DFT results

Within r2SCAN+rVV10, Sc4IrCu3 (P4/mmm) is found to have a density of states N(E) averaged over approximately EF ± 0.4 eV of 0.630 states/eV per atom.